Relaxed structures from a DFT study of N on O's site next to S on O's site in Ga2O3 (C2/m)

They can include metastable forms and reference structures, such as a clean host or a free molecule. Learned potentials proposed many of the starting structures, and made any amorphous part.

A periodic cell (Ga68NO100S, charge -1), relaxed in DD-r2SCAN (26.5% exact exchange):
170
Lattice="-3.3153 -4.5262 -11.2031 -1.3831 -12.0698 5.6015 -10.7797 6.0349 -5.6015" pbc="T T T"
Ga -13.397 1.502 -15.127
O -12.943 -4.522 -13.403
O -12.953 -1.508 -13.395
O -12.953 1.487 -13.377
Ga -10.08 -3.006 -12.846
Ga -10.105 0.016 -12.849
O -9.132 -4.524 -12.527
O -9.132 -1.483 -12.535
Ga -13.289 -3.02 -12.251
Ga -13.292 -6.031 -12.249
Ga -13.307 -0.012 -12.225
O -11.422 -6.031 -11.569
O -11.422 -3.013 -11.566
O -11.424 -0.01 -11.555
O -5.372 -4.533 -11.434
O -13.449 -7.534 -10.85
O -13.462 -4.524 -10.868
O -7.397 -6.047 -10.814
O -7.389 -3.01 -10.813
O -13.467 -1.517 -10.848
Ga -11.587 -10.56 -10.159
Ga -11.587 -7.533 -10.158
Ga -11.586 -4.529 -10.173
Ga -11.584 -1.514 -10.172
Ga -11.585 1.487 -10.17
Ga -5.538 -6.037 -10.121
Ga -5.54 -3.028 -10.114
O -9.693 -7.55 -9.834
O -3.622 -6.031 -9.817
O -9.695 -4.522 -9.828
O -9.69 -1.511 -9.824
O -9.676 1.494 -9.845
Ga -8.703 -9.053 -9.555
Ga -8.725 -6.035 -9.533
Ga -8.712 -3.02 -9.533
Ga -8.696 -0.009 -9.549
O -11.934 -12.065 -9.01
O -11.928 -9.052 -9.021
O -5.847 -7.56 -9.01
O -11.899 -6.028 -9.03
O -5.897 -4.54 -8.963
O -11.924 -3.016 -9.028
O -5.834 -1.499 -9.006
O -11.924 -0.016 -9.012
O -11.9 2.984 -9.05
O -8.25 -12.064 -7.798
O -8.237 -9.052 -7.797
O -8.237 -6.033 -7.784
O -8.232 -3.012 -7.78
O -8.234 0.003 -7.791
Ga -5.391 -10.574 -7.268
Ga -11.453 -9.044 -7.268
Ga -11.445 -3.008 -7.277
Ga -11.457 0.008 -7.255
Ga -11.482 3.026 -7.286
Ga -5.401 -7.564 -7.247
Ga -11.501 -6.027 -7.237
Ga -5.418 -4.551 -7.222
Ga -5.36 -1.506 -7.241
O -4.407 -12.082 -6.99
O -10.479 -10.559 -6.976
O -4.406 -9.065 -6.976
O -10.465 -7.544 -6.991
O -4.422 -6.055 -6.957
O -10.463 -4.512 -6.99
O -4.434 -3.049 -6.987
O -10.465 -1.497 -6.976
O -10.478 1.521 -6.972
O -10.45 4.489 -6.88
Ga -8.587 -10.559 -6.652
Ga -2.543 -3.031 -6.653
Ga -8.613 -13.56 -6.622
Ga -8.596 -7.542 -6.642
Ga -8.597 -4.524 -6.634
Ga -8.572 -1.503 -6.635
Ga -8.58 1.506 -6.633
O -6.722 -13.591 -5.979
O -6.718 -10.567 -5.975
O -12.789 -9.112 -5.996
O -6.73 -7.548 -5.962
N -12.828 -6.034 -5.968
O -6.7 -1.501 -5.958
O -6.698 1.505 -5.96
O -6.736 -4.533 -5.935
O -2.748 -1.64 -5.312
O -8.755 -12.074 -5.244
O -8.757 -9.067 -5.248
O -8.771 -6.035 -5.243
O -2.691 -4.567 -5.241
O -8.747 -2.999 -5.241
O -8.74 0.01 -5.246
O -8.737 3.006 -5.228
Ga -12.925 -7.58 -4.738
Ga -6.88 -12.077 -4.581
Ga -6.897 -9.055 -4.567
Ga -6.906 -6.031 -4.561
Ga -6.883 -3.012 -4.553
Ga -6.852 0.004 -4.564
Ga -6.871 3.013 -4.551
O -4.992 -12.075 -4.281
O -5.007 -9.04 -4.275
O -11.054 -1.491 -4.255
O -5.012 -15.117 -4.244
O -11.052 -7.564 -4.208
O -5.011 -6.031 -4.238
O -11.051 -4.505 -4.214
O -5.003 -3.022 -4.225
O -4.966 0.001 -4.24
O -11.061 1.517 -4.248
Ga -4.027 -13.597 -3.996
Ga -4.025 -10.554 -3.996
Ga -4.021 -7.538 -3.965
Ga -4.014 -4.525 -3.952
Ga -10.074 -2.999 -3.95
Ga -3.976 -1.514 -3.95
Ga -10.07 0.012 -3.962
Ga -10.084 3.027 -3.958
Ga -10.075 -9.069 -3.943
Ga -10.1 -6.034 -3.95
O -7.218 -10.57 -3.42
O -7.257 -7.54 -3.423
O -7.255 -4.525 -3.407
O -7.221 -1.499 -3.412
O -7.213 1.506 -3.405
O -3.578 -10.521 -2.252
O -3.584 -13.625 -2.247
O -9.608 -9.062 -2.182
O -3.571 -7.529 -2.207
O -9.641 -6.036 -2.181
O -3.568 -4.53 -2.188
O -9.609 -3.005 -2.192
O -3.686 -1.544 -2.144
O -3.689 1.542 -2.146
Ga -6.752 -10.569 -1.654
Ga -6.799 -7.531 -1.664
Ga -6.793 -4.53 -1.651
Ga -6.773 -1.51 -1.649
O -5.752 -12.069 -1.385
O -5.818 -9.028 -1.406
O -5.805 -6.032 -1.372
O -11.833 -4.487 -1.293
O -5.824 -3.033 -1.338
Ga -3.825 -12.07 -1.104
Ga -3.925 -9.039 -1.07
Ga -9.947 -7.555 -1.029
Ga -3.904 -6.035 -1.045
Ga -9.948 -4.511 -1.038
Ga -3.924 -3.034 -1.014
Ga -3.922 -0.001 -1.02
O -2.007 -8.987 -0.409
O -8.103 -7.534 -0.351
O -2.013 -6.017 -0.371
O -8.109 -4.533 -0.352
O -2.022 -3.01 -0.37
O -4.129 -10.426 0.281
O -4.065 -7.501 0.34
O -10.149 -6.037 0.374
O -4.064 -4.522 0.356
Ga -2.145 -10.52 0.856
Ga -2.179 -7.519 1.015
Ga -2.175 -4.518 1.016
O -6.375 -9.044 1.37
O -6.376 -6.032 1.364
Ga -5.354 -10.555 1.646
Ga -5.382 -7.542 1.639
O -2.504 -9.015 2.139
O -2.522 -6.017 2.173
S -2.992 -12.066 2.34
Ga -2.093 -9.063 3.904
Ga -1.99 -12.069 4.241

A periodic cell (Ga68NO100S, charge +3), relaxed in r2SCAN:
170
Lattice="-3.3555 -4.5596 -11.2827 -1.3864 -12.1589 5.6413 -10.8701 6.0794 -5.6413" pbc="T T T"
Ga -13.529 -1.526 -15.24
Ga -13.556 1.501 -15.239
O -13.071 -4.538 -13.495
O -13.044 -1.511 -13.483
O -13.052 1.533 -13.485
Ga -10.2 -3.028 -12.947
Ga -10.136 0.01 -12.94
O -9.226 -4.563 -12.674
O -9.178 -1.528 -12.641
Ga -13.438 -6.062 -12.336
Ga -13.389 -3.034 -12.33
Ga -13.277 0.013 -12.311
O -5.36 -4.497 -11.653
O -11.553 -6.081 -11.642
O -11.522 -3.034 -11.638
O -11.468 -0.001 -11.628
O -7.451 -6.038 -11.036
O -13.623 -7.606 -10.923
O -13.603 -4.549 -10.94
O -7.398 -3.097 -10.889
O -13.56 -1.544 -10.914
Ga -5.452 -6.059 -10.629
Ga -5.527 -2.871 -10.413
Ga -11.714 -10.643 -10.208
Ga -11.751 -7.618 -10.234
Ga -11.727 -4.558 -10.241
Ga -11.659 -1.549 -10.226
Ga -11.66 1.517 -10.228
O -9.826 -7.653 -9.98
O -9.806 -4.532 -9.948
O -9.749 -1.539 -9.892
O -9.767 1.503 -9.886
Ga -8.919 -6.095 -9.819
O -3.751 -6.11 -9.814
Ga -8.789 -9.127 -9.588
Ga -8.761 -3.054 -9.598
Ga -8.762 -0.013 -9.615
O -12.063 -9.126 -9.064
O -12.038 -6.084 -9.09
O -12.041 -3.055 -9.068
O -5.923 -1.52 -9.111
O -12.038 -0.02 -9.094
O -12.02 3.039 -9.081
O -12.045 -12.158 -9.049
O -5.968 -4.942 -8.71
S -6.568 -6.458 -8.474
N -8.11 -6.226 -8.054
O -8.297 -12.139 -7.866
O -8.246 -9.112 -7.829
O -8.26 -3.082 -7.832
O -8.3 -0.012 -7.839
Ga -11.52 -0.057 -7.352
Ga -5.486 -10.591 -7.331
Ga -11.55 -9.118 -7.309
Ga -11.575 -6.092 -7.32
Ga -11.541 -3.084 -7.307
Ga -5.472 -1.488 -7.329
Ga -11.511 3.008 -7.345
O -4.465 -9.061 -7.094
O -10.542 -7.593 -7.06
O -10.512 -4.606 -7.069
O -4.47 -12.1 -7.044
O -10.544 -10.624 -7.014
Ga -5.281 -4.499 -6.97
O -4.399 -2.96 -7.034
O -10.544 -1.567 -7.023
O -10.586 1.479 -6.98
O -10.631 4.562 -6.938
Ga -5.302 -7.513 -6.782
O -4.293 -6.018 -6.799
Ga -8.673 -13.646 -6.741
Ga -8.646 -10.639 -6.68
Ga -2.478 -3.013 -6.685
Ga -8.644 -1.53 -6.684
Ga -8.662 1.506 -6.675
Ga -8.687 -7.649 -6.614
Ga -8.645 -4.537 -6.625
O -6.779 -13.629 -6.065
O -6.777 -10.614 -5.985
O -12.872 -9.114 -6
O -12.896 -6.081 -6.017
O -12.889 -3.069 -6.013
O -6.774 -1.531 -5.996
O -6.788 1.529 -5.982
O -6.77 -4.594 -5.909
O -6.814 -7.607 -5.791
O -8.824 -12.162 -5.293
O -8.847 -9.122 -5.254
O -8.843 -6.075 -5.306
O -2.663 -4.528 -5.254
O -8.824 -3.05 -5.27
O -2.685 -1.516 -5.296
O -8.845 0.005 -5.277
O -8.863 3.043 -5.261
Ga -6.953 -12.106 -4.596
Ga -13.063 -7.599 -4.612
Ga -6.946 0.009 -4.59
Ga -6.959 3.045 -4.568
Ga -6.98 -9.109 -4.484
Ga -6.951 -3.037 -4.541
Ga -6.985 -6.085 -4.446
O -5.058 -12.168 -4.276
O -5.038 -9.103 -4.289
O -11.162 -7.6 -4.271
O -11.16 -4.551 -4.285
O -5.022 -3.075 -4.278
O -11.172 -1.512 -4.281
O -5.034 -0.011 -4.262
O -5.116 -15.234 -4.218
O -5.033 -6.102 -4.202
O -11.229 1.542 -4.231
Ga -4.078 -13.694 -3.972
Ga -4.065 -10.645 -3.991
Ga -10.187 -9.124 -3.955
Ga -10.186 -6.074 -3.981
Ga -4.002 -4.583 -3.954
Ga -10.175 -3.03 -3.976
Ga -4.035 -1.534 -4.012
Ga -10.182 0.007 -3.979
Ga -3.995 -7.618 -3.941
O -7.32 -10.636 -3.399
O -7.339 -4.55 -3.375
O -7.319 -1.513 -3.444
O -7.307 1.523 -3.431
O -7.368 -7.595 -3.324
O -3.554 -13.674 -2.223
O -3.582 -10.649 -2.224
O -9.759 -9.118 -2.175
O -3.553 -7.631 -2.188
O -9.769 -6.081 -2.194
O -3.576 -4.577 -2.169
O -9.731 -3.024 -2.2
O -3.545 -1.531 -2.233
O -3.581 1.525 -2.214
Ga -6.885 -1.512 -1.675
Ga -6.829 -10.632 -1.627
Ga -6.835 -7.598 -1.577
Ga -6.856 -4.556 -1.606
O -5.841 -12.155 -1.384
O -5.83 -9.116 -1.363
O -5.865 -3.024 -1.387
O -5.84 -6.066 -1.332
O -11.984 -4.523 -1.349
Ga -3.927 -12.162 -1.066
Ga -3.92 -9.153 -1.051
Ga -3.947 -6.131 -1.076
Ga -3.98 -3.044 -1.094
Ga -3.986 0.014 -1.121
Ga -10.071 -7.597 -1.02
Ga -10.074 -4.551 -1.046
O -2.027 -6.147 -0.431
O -2.009 -3.094 -0.35
O -8.194 -7.594 -0.315
O -8.215 -4.579 -0.344
O -4.091 -10.647 0.344
O -4.085 -7.592 0.35
O -10.271 -6.095 0.382
O -4.037 -4.473 0.43
Ga -2.149 -4.751 0.842
Ga -2.197 -10.651 1.014
Ga -2.204 -7.654 1.033
O -6.424 -9.116 1.381
O -6.425 -6.073 1.383
Ga -5.432 -10.64 1.641
Ga -5.429 -7.595 1.649
O -2.549 -12.158 2.183
O -2.569 -9.137 2.183
O -2.556 -6.072 2.162
Ga -2.034 -12.129 3.917
Ga -2.062 -9.073 3.931

A periodic cell (Ga68NO100S, charge +1), relaxed in r2SCAN:
170
Lattice="-3.3555 -4.5596 -11.2827 -1.3864 -12.1589 5.6413 -10.8701 6.0794 -5.6413" pbc="T T T"
Ga -13.522 -1.509 -15.254
Ga -13.538 1.514 -15.273
O -13.039 -4.56 -13.48
O -13.054 -1.52 -13.487
O -13.08 1.497 -13.507
Ga -10.186 -3.043 -12.942
Ga -10.175 -0.012 -12.94
O -9.193 -4.562 -12.655
O -9.184 -1.529 -12.654
Ga -13.398 -6.074 -12.315
Ga -13.393 -3.042 -12.326
Ga -13.408 -0.008 -12.324
O -5.385 -4.574 -11.651
O -11.514 -6.086 -11.612
O -11.516 -3.049 -11.632
O -11.515 -0.012 -11.639
O -13.571 -7.603 -10.9
O -7.448 -6.087 -10.93
O -13.561 -4.576 -10.915
O -7.44 -3.058 -10.927
O -13.566 -1.53 -10.925
Ga -11.683 1.499 -10.252
Ga -11.677 -10.636 -10.219
Ga -11.683 -7.601 -10.221
Ga -5.56 -6.084 -10.245
Ga -11.68 -4.566 -10.218
Ga -5.558 -3.043 -10.238
Ga -11.685 -1.534 -10.233
O -3.643 -6.083 -9.968
O -9.774 -4.58 -9.899
O -9.78 -1.57 -9.905
O -9.749 1.45 -9.885
O -9.788 -7.609 -9.829
Ga -8.777 -9.129 -9.627
Ga -8.776 -6.092 -9.627
Ga -8.77 -3.074 -9.62
Ga -8.771 -0.083 -9.613
O -12.041 -12.152 -9.07
O -5.913 -7.601 -9.085
O -5.911 -4.57 -9.087
O -12.044 -3.05 -9.067
O -5.916 -1.525 -9.082
O -12.035 -0.006 -9.08
O -12.046 3.023 -9.075
O -12.012 -9.107 -9.038
O -12.012 -6.099 -9.036
O -8.308 -12.171 -7.852
O -8.346 -9.116 -7.844
O -8.347 -6.095 -7.843
O -8.305 -3.044 -7.846
O -8.303 -0.011 -7.839
Ga -5.415 -10.655 -7.316
Ga -11.604 -9.156 -7.264
Ga -5.413 -7.612 -7.322
Ga -11.611 -6.047 -7.261
Ga -5.435 -4.565 -7.316
Ga -11.568 -3.031 -7.295
Ga -5.465 -1.517 -7.306
Ga -11.572 0.002 -7.305
Ga -11.562 3.036 -7.298
O -10.531 4.562 -7.152
O -4.427 -12.174 -7.022
O -10.571 -10.652 -6.994
O -4.429 -9.132 -7.023
O -4.443 -6.085 -7.031
O -10.577 -4.551 -6.991
O -4.464 -3.036 -7.028
O -10.573 -1.514 -7.014
O -10.57 1.521 -7.021
Ga -8.66 -13.69 -6.69
Ga -8.639 -10.664 -6.702
Ga -8.604 -7.606 -6.689
Ga -8.648 -4.55 -6.697
Ga -2.576 -3.07 -6.725
Ga -8.666 -1.524 -6.681
Ga -8.672 1.501 -6.657
N -10.663 -7.6 -6.526
O -6.771 -13.695 -6.003
O -6.739 -10.677 -6.012
O -12.998 -9.196 -6.02
O -6.75 -7.605 -6.016
O -13.003 -6.003 -6.016
O -6.751 -4.537 -6.006
O -6.784 -1.514 -5.988
O -6.788 1.525 -5.987
O -8.824 -12.185 -5.282
O -8.715 -9.21 -5.292
O -8.719 -5.997 -5.287
O -2.725 -4.581 -5.286
O -8.837 -3.02 -5.274
O -2.817 -1.518 -5.287
O -8.842 0.009 -5.273
O -8.84 3.054 -5.286
S -11.052 -7.6 -4.842
Ga -6.939 -12.167 -4.599
Ga -6.879 -9.132 -4.605
Ga -13.351 -7.598 -4.552
Ga -6.882 -6.07 -4.601
Ga -6.962 -3.041 -4.592
Ga -6.966 0.009 -4.581
Ga -6.947 3.044 -4.585
O -5.037 -15.201 -4.271
O -5.034 -12.161 -4.261
O -5.006 -9.116 -4.278
O -5.011 -6.086 -4.262
O -5.065 -3.062 -4.25
O -11.175 -1.472 -4.261
O -5.069 0.025 -4.258
O -11.165 1.539 -4.267
O -11.14 -4.493 -4.238
Ga -4.051 -13.682 -3.967
Ga -4.035 -10.645 -3.987
Ga -4.013 -7.601 -3.97
Ga -4.034 -4.558 -3.974
Ga -10.169 -2.958 -3.96
Ga -4.144 -1.516 -3.959
Ga -10.17 0.033 -3.963
Ga -9.945 -9.353 -3.936
Ga -9.947 -5.846 -3.93
O -7.289 -7.6 -3.455
O -7.307 -10.637 -3.437
O -7.318 -4.565 -3.424
O -7.298 -1.519 -3.425
O -7.321 1.531 -3.427
O -3.592 -13.676 -2.193
O -3.594 -10.617 -2.216
O -9.664 -9.133 -2.176
O -3.568 -7.594 -2.197
O -9.661 -6.06 -2.169
O -3.574 -4.554 -2.203
O -9.679 -3.031 -2.189
O -3.581 -1.521 -2.216
O -3.571 1.513 -2.207
Ga -6.849 -10.627 -1.659
Ga -6.834 -7.59 -1.674
Ga -6.834 -4.554 -1.652
Ga -6.838 -1.518 -1.65
O -5.864 -12.151 -1.379
O -5.849 -9.111 -1.382
O -5.84 -6.073 -1.378
O -11.951 -4.562 -1.377
O -5.845 -3.036 -1.346
Ga -3.972 -12.125 -1.078
Ga -3.927 -3.039 -1.05
Ga -3.926 -0.002 -1.052
Ga -3.939 -9.109 -1.042
Ga -10.037 -7.597 -1.02
Ga -3.929 -6.074 -1.048
Ga -10.053 -4.536 -1.006
O -2.039 -9.106 -0.353
O -8.162 -7.591 -0.355
O -2.038 -6.068 -0.36
O -2.031 -3.032 -0.369
O -8.159 -4.552 -0.328
O -4.121 -10.612 0.359
O -4.097 -7.59 0.356
O -10.217 -6.074 0.364
O -4.092 -4.552 0.356
Ga -2.208 -10.618 1.032
Ga -2.214 -7.588 1.045
Ga -2.202 -4.559 1.041
O -6.433 -9.112 1.382
O -6.418 -6.082 1.38
Ga -5.439 -10.628 1.667
Ga -5.429 -7.603 1.659
O -2.565 -12.142 2.209
O -2.553 -9.114 2.204
O -2.565 -6.071 2.205
Ga -2.079 -12.152 3.983
Ga -2.083 -9.123 3.977

A periodic cell (Ga68NO100S, charge -1), relaxed in r2SCAN:
170
Lattice="-3.3555 -4.5596 -11.2827 -1.3864 -12.1589 5.6413 -10.8701 6.0794 -5.6413" pbc="T T T"
Ga -13.521 1.513 -15.235
O -13.051 -4.556 -13.498
O -13.061 -1.519 -13.489
O -13.062 1.498 -13.473
Ga -10.175 -3.029 -12.94
Ga -10.199 0.016 -12.943
O -9.221 -4.558 -12.62
O -9.219 -1.494 -12.627
Ga -13.41 -6.076 -12.337
Ga -13.407 -3.042 -12.339
Ga -13.426 -0.012 -12.313
O -11.524 -6.075 -11.649
O -11.524 -3.035 -11.645
O -11.527 -0.009 -11.634
O -5.427 -4.567 -11.516
O -13.567 -7.59 -10.929
O -7.468 -6.091 -10.894
O -13.581 -4.557 -10.947
O -7.461 -3.033 -10.893
O -13.585 -1.528 -10.927
Ga -11.689 -10.637 -10.229
Ga -11.689 -7.588 -10.229
Ga -5.593 -6.081 -10.193
Ga -11.688 -4.562 -10.244
Ga -5.595 -3.051 -10.186
Ga -11.686 -1.525 -10.242
Ga -11.687 1.499 -10.24
O -9.78 -7.605 -9.902
O -3.663 -6.076 -9.884
O -9.782 -4.555 -9.896
O -9.778 -1.521 -9.892
O -9.763 1.506 -9.913
Ga -8.783 -9.119 -9.62
Ga -8.804 -6.079 -9.599
Ga -8.791 -3.042 -9.598
Ga -8.775 -0.008 -9.615
O -12.047 -12.154 -9.074
O -12.04 -9.118 -9.084
O -5.914 -7.615 -9.075
O -12.011 -6.072 -9.095
O -12.037 -3.038 -9.092
O -5.901 -1.51 -9.071
O -12.037 -0.015 -9.076
O -12.012 3.009 -9.114
O -5.963 -4.574 -9.028
O -8.315 -12.154 -7.853
O -8.302 -9.119 -7.852
O -8.301 -6.078 -7.839
O -8.297 -3.034 -7.835
O -8.298 0.003 -7.846
Ga -5.442 -10.651 -7.322
Ga -11.551 -9.111 -7.321
Ga -5.452 -7.619 -7.301
Ga -11.602 -6.071 -7.29
Ga -5.469 -4.583 -7.276
Ga -11.543 -3.03 -7.33
Ga -5.412 -1.516 -7.296
Ga -11.555 0.008 -7.309
Ga -11.58 3.047 -7.34
O -4.45 -12.17 -7.042
O -10.569 -10.637 -7.028
O -4.449 -9.131 -7.029
O -10.556 -7.599 -7.043
O -4.465 -6.099 -7.008
O -10.554 -4.547 -7.041
O -4.477 -3.071 -7.039
O -10.555 -1.508 -7.027
O -10.568 1.532 -7.023
O -10.54 4.522 -6.933
Ga -8.688 -13.66 -6.671
Ga -8.662 -10.637 -6.7
Ga -8.672 -7.598 -6.691
Ga -8.673 -4.557 -6.683
Ga -2.572 -3.053 -6.702
Ga -8.647 -1.514 -6.683
Ga -8.655 1.518 -6.681
O -6.781 -13.692 -6.019
O -6.776 -10.645 -6.015
O -12.896 -9.178 -6.036
O -6.789 -7.604 -6.002
N -12.934 -6.079 -6.008
O -6.795 -4.566 -5.976
O -6.759 -1.512 -5.999
O -6.757 1.516 -6
O -2.777 -1.647 -5.353
O -8.83 -12.163 -5.284
O -8.832 -9.134 -5.288
O -8.845 -6.08 -5.283
O -2.719 -4.598 -5.281
O -8.822 -3.021 -5.281
O -8.815 0.009 -5.286
O -8.812 3.029 -5.267
Ga -13.03 -7.632 -4.767
Ga -6.938 -12.167 -4.612
Ga -6.956 -9.122 -4.599
Ga -6.965 -6.076 -4.592
Ga -6.942 -3.035 -4.585
Ga -6.911 0.004 -4.596
Ga -6.93 3.036 -4.582
O -5.056 -15.227 -4.271
O -5.035 -12.164 -4.308
O -5.051 -9.108 -4.303
O -5.055 -6.076 -4.266
O -5.048 -3.045 -4.253
O -11.144 -1.503 -4.282
O -5.01 0.001 -4.268
O -11.152 1.527 -4.276
O -11.141 -7.618 -4.235
O -11.14 -4.54 -4.241
Ga -4.062 -13.697 -4.02
Ga -4.061 -10.633 -4.02
Ga -10.157 -9.135 -3.968
Ga -4.058 -7.594 -3.991
Ga -10.179 -6.079 -3.974
Ga -4.05 -4.56 -3.978
Ga -10.156 -3.023 -3.976
Ga -4.013 -1.526 -3.978
Ga -10.153 0.011 -3.988
Ga -10.167 3.049 -3.983
O -7.287 -10.648 -3.446
O -7.327 -7.596 -3.448
O -7.325 -4.559 -3.432
O -7.291 -1.51 -3.437
O -7.283 1.518 -3.431
O -3.603 -13.725 -2.261
O -3.598 -10.599 -2.266
O -9.675 -9.129 -2.197
O -3.592 -7.585 -2.222
O -9.707 -6.08 -2.195
O -3.588 -4.563 -2.204
O -9.677 -3.028 -2.207
O -3.709 -1.555 -2.159
O -3.713 1.553 -2.161
Ga -6.807 -10.647 -1.669
Ga -6.853 -7.587 -1.678
Ga -6.848 -4.564 -1.666
Ga -6.829 -1.522 -1.664
O -5.798 -12.158 -1.398
O -5.865 -9.096 -1.418
O -5.852 -6.077 -1.383
O -5.871 -3.056 -1.35
O -11.926 -4.52 -1.307
Ga -3.855 -12.159 -1.109
Ga -3.957 -9.106 -1.079
Ga -3.935 -6.079 -1.054
Ga -10.026 -7.61 -1.037
Ga -10.027 -4.545 -1.045
Ga -3.956 -3.056 -1.023
Ga -3.956 -0.002 -1.027
O -2.023 -9.054 -0.409
O -8.164 -7.59 -0.351
O -2.028 -6.062 -0.372
O -8.171 -4.566 -0.352
O -2.038 -3.032 -0.371
O -4.162 -10.508 0.28
O -4.097 -7.559 0.341
O -10.227 -6.081 0.374
O -4.095 -4.556 0.356
Ga -2.159 -10.601 0.866
Ga -2.194 -7.576 1.025
Ga -2.19 -4.551 1.025
O -6.423 -9.11 1.382
O -6.423 -6.076 1.375
Ga -5.394 -10.633 1.658
Ga -5.422 -7.597 1.653
O -2.529 -9.084 2.154
O -2.548 -6.062 2.188
S -3.014 -12.155 2.355
Ga -2.104 -9.129 3.931
Ga -2 -12.158 4.263
